First-principles data

In2Ga17 in R-3m by r2SCAN -> resistivity times mean free path along worst axis 11.1 ×10⁻¹⁶ Ω m²
BiSnGa2 in P21/m by r2SCAN+rVV10 -> resistivity times mean free path along worst axis 11.7 ×10⁻¹⁶ Ω m²
Ga2Ni13 in P-1 by r2SCAN -> resistivity times mean free path along worst axis 11.0 ×10⁻¹⁶ Ω m², spin polarisation of current 75 %
TiPH in P-6m2 by r2SCAN -> resistivity times mean free path along worst axis 337 ×10⁻¹⁶ Ω m²
Zn4Pd5Nb in P4/mmm by r2SCAN -> resistivity times mean free path along worst axis 12.5 ×10⁻¹⁶ Ω m²
In2Zn9La in R-3m by r2SCAN -> resistivity times mean free path along worst axis 24.6 ×10⁻¹⁶ Ω m²
TaSe3 (tantalum triselenide) in P21/m by r2SCAN+rVV10 -> resistivity times mean free path along worst axis 225 ×10⁻¹⁶ Ω m²
Er5Si4 in P21/c by r2SCAN -> resistivity times mean free path along worst axis 146 ×10⁻¹⁶ Ω m², spin polarisation of current 16 %
In3IrMg3Ge2 in P-62m by r2SCAN -> resistivity times mean free path along worst axis 21.0 ×10⁻¹⁶ Ω m²
InMgSr in C2/m by r2SCAN -> resistivity times mean free path along worst axis 34.0 ×10⁻¹⁶ Ω m²
RbTcCl6 in R-3m by r2SCAN+rVV10 -> resistivity times mean free path along worst axis 160 ×10⁻¹⁶ Ω m², spin polarisation of current 100 %
Y2Al3Ge2 in C2/m by r2SCAN -> resistivity times mean free path along worst axis 23.5 ×10⁻¹⁶ Ω m²
AlGaBa3Ge2 in Imm2 by r2SCAN -> resistivity times mean free path along worst axis 393 ×10⁻¹⁶ Ω m²
BiNiAs in P21/c by r2SCAN -> resistivity times mean free path along worst axis 18.1 ×10⁻¹⁶ Ω m²
Ir5In3 in Cmmm by r2SCAN -> resistivity times mean free path along worst axis 21.4 ×10⁻¹⁶ Ω m²
Co2ScB6 in Immm by r2SCAN -> resistivity times mean free path along worst axis 42.2 ×10⁻¹⁶ Ω m²
MnV2B2 in P4/mbm by r2SCAN -> resistivity times mean free path along worst axis 11.2 ×10⁻¹⁶ Ω m²
HfZnGe in P4/nmm by r2SCAN -> resistivity times mean free path along worst axis 24.6 ×10⁻¹⁶ Ω m²
SrPd5Au7 in Imm2 by r2SCAN -> resistivity times mean free path along worst axis 20.9 ×10⁻¹⁶ Ω m²
GdIrIn in P-62m by r2SCAN -> resistivity times mean free path along worst axis 35.3 ×10⁻¹⁶ Ω m²
Zn3La2Ca2 in R-3m by r2SCAN -> resistivity times mean free path along worst axis 79.3 ×10⁻¹⁶ Ω m²
In4La3Si in I4/mcm by r2SCAN -> resistivity times mean free path along worst axis 31.6 ×10⁻¹⁶ Ω m²
Mg2Pt9Zn in P4/mmm by r2SCAN -> resistivity times mean free path along worst axis 8.74 ×10⁻¹⁶ Ω m²
Sn3SbAs2 in Fmm2 by r2SCAN+rVV10 -> resistivity times mean free path along worst axis 57.6 ×10⁻¹⁶ Ω m²
LaGe (lanthanum monogermanide) in Cmcm by r2SCAN -> resistivity times mean free path along worst axis 49.8 ×10⁻¹⁶ Ω m²
CuCrTe4 in P2/m by r2SCAN+rVV10 -> resistivity times mean free path along worst axis 192 ×10⁻¹⁶ Ω m²
Ir2RhV in Ama2 by r2SCAN -> resistivity times mean free path along worst axis 13.4 ×10⁻¹⁶ Ω m²
Mo2Er2C3 in C2/m by r2SCAN -> resistivity times mean free path along worst axis 44.9 ×10⁻¹⁶ Ω m²
CuPd2Sr3 in Pnma by r2SCAN -> resistivity times mean free path along worst axis 37.7 ×10⁻¹⁶ Ω m²
HfNbRu2 in P4/mmm by r2SCAN -> resistivity times mean free path along worst axis 12.1 ×10⁻¹⁶ Ω m², spin polarisation of current 7 %
Mn4Ti3P4 in Immm by r2SCAN -> resistivity times mean free path along worst axis 25.2 ×10⁻¹⁶ Ω m²
InNb2Ta in Cmmm by r2SCAN -> resistivity times mean free path along worst axis 15.8 ×10⁻¹⁶ Ω m²